Simulation summary

clean Ru(0001), reaction Ru(EtCp)(dmpd) → C14H19Ru* + H* (by C-H scission; Ru(EtCp)(dmpd) = (2,4-dimethylpentadienyl)(ethylcyclopentadienyl)ruthenium) at a full inhibitor layer of ethanol (bound by EtOH → C2H5O* + ½ H2; 5.7 per nm²), 1.57 nm² periodic slab model
functional: rev-vdW-DF2//r2SCAN+rVV10
remark: not checked against measurements; the inhibitors move aside, over an unknown barrier
reaction energy with the products still adsorbed, referenced to the separated reactants: 0.94 eV